Simulation summary

Compound  Space group  Functional  Remark  Calculated VBM–CBM gap [eV]
hexagonal BaPtO3 (barium platinate)  P6_3mc  HSE06  -  3.73
orthorhombic iridium copper boride (IrCuB)  Fdd2  r²SCAN  -  0.00
Ca3Zr2O7  Cmcm  QSGW  -  7.10
hexagonal holmium tantalum oxide (HoTa7O19)  P-6c2  an optimally tuned hybrid  4f levels left out  5.33
SbS2  P21  HSE06  -  1.71
Sb2OSe2  C2/m  G0W0 with spin-orbit coupling  -  1.39
monoclinic Al(SeH)Se  Pm  HSE06  -  3.99
Na2CN2  C2/m  HSE06  -  4.52